Calculated properties

When a (10-14) slab of sodium lutetium oxide NaLuO2 in R-3m is calculated with r²SCAN+rVV10, the VBM depth below vacuum is 4.53 eV.

When the (001) surface of TiSnF8 in P21 is calculated with r²SCAN+U+rVV10, the VBM depth below vacuum is 10.74 eV.

We ran DFT-r2SCAN on a (11-20)-oriented AlBe2CuMgO5 surface in R3m and found that its VBM depth below vacuum is 3.76 eV.

We ran r²SCAN+rVV10 on a (100)-oriented thorium oxycarbonate surface in Pmma and found that its VBM depth below vacuum is 6.24 eV.

We ran r²SCAN+rVV10 on a (110)-oriented Al2GeTe surface in I-42d and found that its VBM depth below vacuum is 5.05 eV.

We ran DFT-r2SCAN on a (100)-oriented Al3HO5 surface in C2 and found that its VBM depth below vacuum is 6.03 eV.

We ran DFT-PBEsol on a (10-10)-oriented Ca3Ga3Ge2O14Sb surface in P321 and found that its VBM depth below vacuum is 6.68 eV.

We ran DFT-r2SCAN on a (110)-oriented FGaO3Ti surface in P4/m and found that its VBM depth below vacuum is 7.86 eV.

We ran DFT-r2SCAN on the (10-10) surface of CuBe2AlO4 in P-3m1 and found that its VBM depth below vacuum is 4.43 eV.

When the (110) surface of BeZnPo2 in I-42d is calculated with DFT-r2SCAN, the VBM depth below vacuum is 4.92 eV.

When a (001)-oriented zinc monouranate surface in Imma is calculated with DFT-r2SCAN, the VBM depth below vacuum is 7.18 eV.

We ran DFT-r2SCAN on a (101)-oriented CN4Ti2 surface in Immm and found that its VBM depth below vacuum is 5.95 eV.

When a (0001) slab of tantalum molybdenum oxide Ta2Mo2O11 in R-3m is calculated with r²SCAN+rVV10, the VBM depth below vacuum is 9.01 eV.

When the (101) surface of La3Zn3As3N2 in P21/m is calculated with r²SCAN+rVV10, the VBM depth below vacuum is 3.70 eV.

When a (001) slab of manganese chromium oxide MnCr3O6 in P21 is calculated with DFT-r2SCAN, the VBM depth below vacuum is 4.87 eV.

We ran DFT-r2SCAN on a (0001)-oriented H6Rb2SiZn surface in R-3m and found that its VBM depth below vacuum is 5.62 eV.

We ran r²SCAN+rVV10 on a (001)-oriented AgIn3Sb2Te2 surface in P-4m2 and found that its VBM depth below vacuum is 5.39 eV.

We ran DFT-r2SCAN on a (11-1)-oriented baddeleyite-type hafnium(IV) oxide surface and found that its VBM depth below vacuum is 6.83 eV.

When the (101) surface of ScInSiO5 in Pnma is calculated with DFT-r2SCAN, the VBM depth below vacuum is 6.46 eV.

When a (10-1)-oriented cryolite-type sodium hexafluoroscandate surface is calculated with r²SCAN+rVV10, the VBM depth below vacuum is 8.45 eV.

When a (311)-oriented spinel cadmium aluminum oxide surface in Fd-3m is calculated with DFT-r2SCAN, the VBM depth below vacuum is 5.92 eV.

When the (110) surface of MgIn2O4 in P4122 is calculated with DFT-r2SCAN, the VBM depth below vacuum is 6.11 eV.

When a (01-1)-oriented B2Cu2O5 surface in P-1 is calculated with r²SCAN+U+rVV10, the VBM depth below vacuum is 7.05 eV.

We ran DFT-r2SCAN on the (01-12) surface of Na3AgMo2O8 in R-3m and found that its VBM depth below vacuum is 5.40 eV.

When a (0001) slab of lithium calcium hafnium nitride Li2CaHf2N4 in R-3m is calculated with DFT-r2SCAN, the VBM depth below vacuum is 2.24 eV.

When a (010)-oriented AlITe surface in Pnma is calculated with r²SCAN+rVV10, the VBM depth below vacuum is 6.15 eV.

When the (01-13) surface of La3O4 in P-3m1 is calculated with DFT-r2SCAN, the VBM depth below vacuum is 1.77 eV.

When a (001) slab of lithium niobium oxide Li6Nb2O7 in P-1 is calculated with DFT-r2SCAN, the VBM depth below vacuum is 1.64 eV.

When a (120)-oriented ordered In0.5Al0.5P surface in Pna21 is calculated with r²SCAN+rVV10, the VBM depth below vacuum is 5.68 eV.

We ran DFT-r2SCAN on the (010) surface of Al2Se3 in Cc and found that its VBM depth below vacuum is 5.91 eV.

We ran r²SCAN+U+rVV10 on a (001) slab of sodium nickel cobalt oxide NaNiCoO4 in C2/m (spin polarization neglected) and found that its VBM depth below vacuum is 5.27 eV.

When the (010) surface of CaHfTeO6 in Pna21 is calculated with DFT-r2SCAN, the VBM depth below vacuum is 6.84 eV.